Simulation summary

formula  space group  case  functional  remark  result
Pd2W  Immm  (001) biaxial strain, ε = +1%  r²SCAN  -  calculated band gap 0.00 eV
Cd5S2Se2Te  Imm2  -  GGA-PBEsol  -  lowest Γ-point phonon frequency excluding acoustic modes (imaginary reported as negative) 29.23 cm⁻¹; directionally averaged lattice thermal conductivity κL at 300 K 4.117 W/(m K); average κL at 300 K (isotopically pure) 4.180 W/(m K)
Co3Pt3Ru3TaV2  P-1  -  HSE  -  cell volume per atom 13.1 Å^3/atom
C4MoTi6V  R3m  -  GGA-PBEsol  -  cell volume per atom 12.4 Å^3/atom
CsO8S2Sc  P-3m1  -  r²SCAN  without LO-TO splitting  top zone-centre optical mode 1289 cm⁻¹
SrPtO3  P6322  -  GGA-PBEsol  -  directionally averaged hole effective mass (harmonic mean) 2.106 m_e; shear modulus (VRH average) 42.29 GPa; Hill-averaged Young's modulus 111.0 GPa; elastic modulus C11 121.3 GPa; elastic modulus C12 68.35 GPa; elastic modulus C13 65.52 GPa
HfS3Se3Zr2  P1  -  rVV10  -  cell volume per atom 24.6 Å^3/atom
HfI6V  C2/m  (0001) biaxial strain, ε = +0.75%  DFT-LDA  -  maximum site-projected spin moment 2.686 μB
AlBTi2Zr  P4/mmm  -  GGA-PBEsol  -  bulk modulus B0 132 GPa
Al2La2NiPd3  P3m1  -  HSE  -  electronic DOS in a window of about ±0.2 eV centered on the Fermi energy 0.423 states/eV per atom
GaIn2SeTe2  P-3m1  under biaxial strain of +3% in the (11-20) plane, other dimensions fixed  DFT-LDA  doubtful  electronic DOS in a window of about ±0.2 eV centered on the Fermi energy 0.419 states/eV per atom
lithium selenoindate  I41/amd  -  GGA-PBEsol  -  average electron effective mass 0.45 m_e